Simulation summary

With DFT-HSE06, we obtain for the (100) facet of InGa$_{4}$P$_{2}$As$_{3}$ (space group I-4m2) (t$_{film}$ = 8.0 Å) a calculated smallest direct gap of 1.955 eV.

Calculations on the (110) facet of Y$_{4}$IrAg$_{3}$ (space group P4/mmm) (t$_{film}$ = 4.9 Å) with DFT-PBEsol yield a work function of 3.19 eV.

Calculations on LiNbO3-type MgTiO3 (space group R3c) with DFT-r2SCAN yield a hole mass (harmonic mean over directions) of 1.980 m_e.

With DFT (LDA), we obtain for a free-standing 2D crystal of LaPtI an electron affinity of 4.21 eV.

Calculations on Cd4ZnSeTe4 (space group R3m) with DFT (LDA) yield a mean electron effective mass of 0.04 electron masses.

Calculations on Ge$_{C}$ in rhombohedral graphite (C) (on 1 of 50 sublattice sites) with DFT-HSE06 (remark: doubtful: it includes the strain energy of another functional's geometry) yield a substitution energy of 5.57 eV.

With PET-OMat-S (machine-learned potential), we obtain for In$_{Sn}$ (next to 2 Ge, 1 Si and 1 Sn) in Sn$_{3}$Ge$_{4}$Si$_{5}$ (space group Cm) (on 1 of 6 sublattice sites) a substitution energy of 0.24 eV.

Calculations on Bi$_{Te}$ (next to 3 As) in Sn$_{2}$As$_{2}$Te$_{5}$ (space group P-3m1) (on 1 of 20 sublattice sites) with DFT (LDA) (remark: doubtful: it includes the strain energy of another functional's geometry) yield a substitution energy of -0.11 eV.

With DFT-PBEsol, we obtain for Se$_{Br}$ in AcOBr (space group P4/nmm) (12.5% Se doping) a net spin moment of the cell of 1 μB and a largest spin moment on one atom of 0.565 μB.

With DFT-r2SCAN, we obtain for V$_{B}^{0}$ (site 2 of 2) in InAl$_{2}$B$_{2}$As$_{5}$ (space group P1) (30-atom supercell) a mean outward shift of the defect site's first shell of neighbours of -0.254 Å and a largest shift of a host atom of 1.748 Å.

Calculations on the (101) facet of Cu$_{4}$As (space group I4/m) (t$_{film}$ = 9.3 Å) with DFT-PBEsol yield a mean distance to the nearest neighbour of 2.437 Å, a distance between the film's outermost nuclei of 8.067 Å and a shortest distance between two atoms of 2.351 Å.

With DFT (LDA), we obtain for a neutral O vacancy (site 8 of 8) in SrCa3Sn4O12 (space group Pm) (40-atom cell, from the pure elements) (remark: doubtful: it includes the strain energy of another functional's geometry) a formation energy of 4.68 eV.

Calculations on CSi$_{7}$ (space group C2/m) with vdW-DF-cx (remark: doubtful: it includes the strain energy of another functional's geometry) yield a formation energy of 0.89 eV per atom.

Calculations on Sb$_{Bi}$ (site 1 of 2) in Bi$_{3}$AsS$_{6}$ (space group Cmc2$_{1}$) (16.7% Sb doping) with DFT-HSE06 (remark: doubtful: the cells may differ in a second way, such as a distortion that only some of them made, so their differences needn't come from the stated change) yield a calculated widest gap near the Fermi level of 1.987 eV and a calculated gap between filled and empty levels of 1.987 eV.

With DFT-PBEsol, we obtain for Al$_{Si}$ in Pt$_{5}$PbSi (space group P4/mmm) (on 1 of 4 sublattice sites) a density of states within about 0.4 eV of the Fermi level of 0.310 states/eV per atom.

Calculations on a neutral Ta-on-Ni antisite in TaNiGe (space group P-62m) (27-atom cell) with DFT-PBEsol yield a density of states within about 0.4 eV of the Fermi level of 0.585 states/eV per atom.

With BEEF-vdW, we obtain for the (11-20) facet of IrCo$_{2}$AgAl$_{4}$ (space group R-3m) (t$_{film}$ = 10.4 Å) (remark: doubtful: it includes the strain energy of another functional's geometry) a surface energy of 1.47 J/m².

Calculations on a neutral Ag-on-As antisite in AgAsO3 (space group R-3) (30-atom cell) with DFT-HSE06 yield a calculated widest gap near the Fermi level of 1.462 eV and a calculated gap between filled and empty levels of 1.462 eV.

Calculations on Fe$_{2}$Co$_{5}$Ni$_{3}$ (space group P3m1) with MACE-MPA-0 (machine-learned potential) yield a shear modulus (Hill average) of 59.83 GPa, a Young's modulus (Hill average) of 160.5 GPa, an elastic constant C11 of 263.2 GPa, an elastic constant C12 of 152.4 GPa, an elastic constant C13 of 92.81 GPa and an elastic constant C33 of 318.5 GPa.

Calculations on Sb$_{S}$ (next to 3 Zr) in HfZrSSe$_{3}$ (space group P3m1) (on 1 of 6 sublattice sites) with r2SCAN+D3(BJ) (remark: doubtful) yield a lattice constant c of 24.39 Å.

With DFT (LDA), we obtain for V$_{S}^{0}$ (site 1 of 2) in Pt$_{3}$S$_{2}$Se$_{2}$Te$_{2}$ (space group P3m1) (36 atoms per supercell, pure elements as reference) (remark: doubtful: it includes the strain energy of another functional's geometry) a formation energy of 1.83 eV.

With DFT-r2SCAN, we obtain for AuGa2Se4 (space group P-42m) a lattice constant a of 5.336 Å and a lattice constant c of 6.157 Å.

With DFT-PBEsol, we obtain for the (101) facet of CaFeC (space group P4/nmm) (t$_{film}$ = 12.6 Å) a work function of 3.85 eV.

Calculations on SrPtO$_{3}$ (space group R-3) with DFT-HSE06 yield a calculated smallest direct gap of 3.145 eV.

With DFT-r2SCAN, we obtain for BaMoO$_{3}$ (space group P6$_{3}$/mmc) a lattice constant a of 5.850 Å and a lattice constant c of 9.311 Å.

With DFT-r2SCAN, we obtain for the (001) surface of Rb2CuCl2Br2 (space group Cmce) (10.7 Å film) a surface energy of 0.16 J/m².

With DFT (LDA), we obtain for BaSiSe$_{3}$ (space group C2/m) a calculated band gap of 2.11 eV.

With DFT-PBEsol, we obtain for La$_{5}$YC$_{3}$Se$_{3}$ (space group Cm) (remark: doubtful: the cell and its end members may not have kept one structure) an energy of mixing from Y2CSe and La2CSe in the R-3m structure of 12.71 meV/atom.

With DFT-HSE06, we obtain for a (10-10)-oriented film of Sr$_{2}$Zn$_{6}$Ga$_{3}$ (thickness: approx. 13 Å, indexing: ordered cell, substitution: In for outermost Ga) a work function of 3.52 eV.

Calculations on Ca$_{2}$Ir$_{3}$Si (space group R-3m) with r2SCAN+SOC yield a density of states within about 0.4 eV of the Fermi level of 0.646 states/eV per atom.

With WC, we obtain for Sr$_{2}$LaFeO$_{6}$ (space group Fm-3m) (remark: not the ground state) a largest spin moment on one atom of 2.406 μB.

With DFT-r2SCAN, we obtain for the (001) facet of FePd$_{5}$Cu$_{6}$ (space group Immm) (t$_{film}$ = 17.2 Å) a work function of 4.82 eV.